Calculations on intermetallic HfAg<sub>4</sub>Zn (F-43m) (on the lattice of HfLi4Zn) with SOGGA yield a density of states within about 0.2 eV of the Fermi energy of 0.255 states/eV per atom.